Computed values

r²SCAN run on Ir3Se6Br2 (space group #148) finished: K0 = 88 GPa
HSE run on VO(AsO4)·3H2O (space group P-4) finished: theoretical energy gap = 3.86 eV